Simulation summary

P63mc ZnO containing 2.6×10²¹ cm⁻³ of Bi_Zn substitutional defects (6.25% of Zn sites), regularly spaced neutral dopants, constrained to the pristine r2SCAN cell, no SO coupling; LAK on r2SCAN geometries (remark: the same calculation in HSE06 missed its lab check); BM shift (undoped host, RBA, same electron density n): 1.965 eV; optical effective mass of the undoped host in the rigid-band approximation at the same electron concentration: 0.579 m_0; bare plasma energy for the same number of electrons in the rigid bands of the undoped host: 2.51 eV
monoclinic HfO2 [P21/c], Ba on Hf's site next to interstitial H, net spin 1 μB at charge 0 and 0 μB at charge -1, in a metastable form at charge -1; DFT (r2SCAN) (remark: one charge is never the lowest (negative U); from an extrapolated curve; such barriers missed their lab check, and real ones can be far lower); Eb (Marcus), electron capture, q = 0: 1.53 eV
an intermediate of the gas-phase ligand exchange Cu(P(CH3)3)Cp + AlCl3 → Cu(P(CH3)3)Cl + AlCpCl2, singlet, with both the old and the new bonds; ωB97M-V//ωB97X-D3(BJ) (remark: not checked against measurements); enthalpy minus the summed enthalpies of the isolated reactants, all at 298 K: -137.1 kJ mol⁻¹
calcium- and titanium-codoped wurtzite GaN, with 8.33% and 8.33% of cation sites occupied, respectively, (0001) epitaxial film, +2% biaxial strain, alloy modeled by one Ga₄₀Ca₄Ti₄N₄₈ SQS, polarization reversal of 48 formula units along the lowest path found without constraints; HSE06 on r2SCAN+rVV10 geometries; computed bandgap (at the transition state): 2.86 eV